{"formula": "TiRh5", "sg": "Cmmm", "xc": "optB88-vdW", "N(E) within ~0.2 eV of EF [states/eV per atom]": 1.115}
{"formula": "TiFe3Al2", "sg": "P4/mmm", "xc": "WC", "N(E) within ~0.2 eV of EF [states/eV per atom]": 0.970, "spin polarization near the Fermi level [%]": -54.59, "largest single-site spin moment (m_max) [Bohr magnetons]": 0.910}
{"formula": "TaFePtPd", "sg": "I-4m2", "case": "(001) in-plane biaxial strain of +2%, no out-of-plane cell relaxation", "xc": "HSEsol", "N(E) within ~0.2 eV of EF [states/eV per atom]": 0.412, "spin polarization near the Fermi level [%]": -22.58, "largest single-site spin moment (m_max) [Bohr magnetons]": 2.960, "strain-induced change in total energy [meV/atom]": 17.51, "average in-plane normal stress (+ tensile, − compressive) [GPa]": 9.031}
{"formula": "TiAl4", "sg": "I4/m", "xc": "r²SCAN", "N(E) within ~0.2 eV of EF [states/eV per atom]": 0.611, "Drude ħω_p (rms average over x, y and z) [eV]": 4.007, "in-plane Drude plasma frequency [eV]": 4.463, "bare c-axis plasma frequency ωp,c [eV]": 2.888, "ρ × λ (directional average) [10⁻¹⁶ Ω m²]": 12.06, "product of resistivity and electron mean free path in the ab plane [10⁻¹⁶ Ω m²]": 10.00}